Computed values

formula; symmetry; case; functional; remark; result
3C-SiC; F-43m; Sc on C's site, charge +1, Sc relaxed off the site, like an interstitial beside a vacancy, no free-carrier scattering, 1e20 defects/cm³; PBEsol (partly with r2SCAN force constants) + T-matrix and Boltzmann transport; "the same calculation in r2SCAN missed its lab check on dopants that give free carriers; the defect's scattering is probably a little low; from a small supercell, whose images affect the defect strongly"; "mean phonon-defect scattering rate at 2 THz (force-constant perturbation only) 0.53 ns⁻¹; mean phonon-defect scattering rate at 3 THz (force-constant perturbation only) 3.4 ns⁻¹; mean phonon-defect scattering rate at 4 THz (force-constant perturbation only) 16 ns⁻¹; mean phonon-defect scattering rate at 6 THz (force-constant perturbation only) 260 ns⁻¹; mean phonon-defect scattering rate at 8 THz (force-constant perturbation only) 210 ns⁻¹; mean phonon-defect scattering rate at 12 THz (force-constant perturbation only) 220 ns⁻¹"
surface-bound Nb(CH2) on silicon-terminated NbSi2(10-12); -; -; rev-vdW-DF2; this method missed its lab check; ΔEf (vs. Nb(s), CH4(g), H2(g)) 0.76 eV
Ge (Fd-3m) with Sn on 0.781% of the Ge sites (3.4×10²⁰ cm⁻³); -; periodic array of neutral dopants, at the undoped r2SCAN lattice, no spin-orbit coupling, conduction band edge taken at L; TASK on r2SCAN geometries; not checked against measurements; "dopant-induced VB edge shift (host-core reference) 0.012 eV; spectral weight retained by the valence band edge 99 %; tin character of the valence band edge 1.3 %; ΔEC on doping (host-core aligned) 0.007 eV; CBM spectral weight 99 %; percentage contribution of tin to the conduction band minimum (CBM) 0.5 %"
CoSi2; -; close-packed B-type step (triangular microfacet) on the (111) surface, CaF2-type, no reconstruction, vicinal (331) with 7.6 Å wide terraces ending in a complete Si-Co-Si trilayer, step one trilayer high, 2nd-lowest-energy edge (PBEsol, mid-range μ), minimum edge CN = 4 on Si, +1 Si per period vs. bulk plus terraces; LDA on rescaled PBEsol geometries; the same calculation in r2SCAN+rVV10 missed its lab check; "formation energy per step period at the center of the chemical potential range bounded by the pure elements 1348 meV; formation energy per unit length of step edge (chemical potentials centered between the pure-element bounds) 360.6 meV/Å; cobalt-rich step-edge formation energy per repeat (μ_Co at its pure-element value) 1810 meV; silicon-rich step-edge formation energy per repeat (μ_Si at its pure-element value) 886 meV"
6-atom titanium cluster on the (111) surface of iridium; -; adsorbed without reacting with the surface; r2SCAN+rVV10; "this method missed its lab check; a larger cell may hold a lower, longer shape"; energy of the heaped or upright form less the flat-lying form 2.19 eV
Ru grown on Ru(0001) by thermal ALD from alternating Ru(C6H6)(chd) and H2O pulses; -; doses: 10 Pa for 2 s then 100 Pa for 10 s, with 5 s purges, chd: 1,3-cyclohexadiene; a mean-field microkinetic model on r2SCAN+rVV10//rev-vdW-DF2 (worse than guessing on published processes); "this model missed its lab check; the model has no sink for the precursor's carbon, so any that stays limits growth; self-limited growth, with solid C favoured; growth that counts as self-limited may still rise with the dose"; net Ru deposition per ALD cycle at 300 °C 0.42 atoms/nm²
gas-phase DEA channel Mo(O2CH)2 + e⁻ → Mo(O2CH) + O2CH⁻; -; -; ωB97M-V//ωB97X-D3(BJ); not checked against measurements; thermochemical threshold at 0 K 2.00 eV
the gas-phase reaction VCl3(hmds) → VCl3 + hmds; -; hmds: bis(trimethylsilyl)amido; a collision-limit estimate on PBE0-D3(BJ); not checked against measurements; "common logarithm of an upper bound on the high-pressure-limit rate constant in s⁻¹ at 200 °C -12.6; common logarithm of an upper bound on the high-pressure-limit rate constant in s⁻¹ at 300 °C -6.7; common logarithm of an upper bound on the high-pressure-limit rate constant in s⁻¹ at 400 °C -2.6"